Ru₅WSi₄ [P4/mmm] by PET-MAD-S 1.6 (machine-learned potential) -> volume 12.8 Å³/atom